Simulation summary

r2SCAN+rVV10 gives the band of the Si-Si stretch of SiH2 bonded to two Si (mixed with the motion of the slab's own bonds; the higher in wavenumber of 2 such; one mode per cell) at the reacting site before the step SiH2* → Si* + H2(g) (bridging the two atoms of one dimer (Si and Si)) on otherwise clean Si(001)-(2×1) surface (supercell cross-section 2.4 nm²) a harmonic normal-mode frequency of 516 cm⁻¹ and a harmonic wavenumber with deuterium substituted for hydrogen of 505 cm⁻¹.
rev-vdW-DF2 predicts that the band of the C-H stretch of CH3 bonded to N (one mode per cell) at the reacting site after the step O-H* + SiMe3(NMe2) → O-SiMe2(NMe2)* + CH4 on amorphous SiO₂ surface carrying 4.1 × 10¹⁴ OH/cm² (supercell cross-section 1.5 nm²) (remark: such values missed their lab check in r2SCAN+rVV10; one small patch, and a learned potential made the glass; the product may have lower forms) has a harmonic normal-mode frequency of 2976 cm⁻¹.
r2SCAN+rVV10 predicts that the band of the C-C stretch of CH3 bonded to C (mixed with the rock of CH3 bonded to C; one mode per cell) at the reacting site after the step N-H* + Hf(NEtMe)4 → N-Hf(NEtMe)3* + HNEtMe on β-Si3N4(0001) with 6.0 NH2 and 6.0 NH per nm² (1.5 nm² cell) (remark: such values missed their lab check in r2SCAN+rVV10; the product may have lower forms) has a harmonic normal-mode frequency of 1058 cm⁻¹.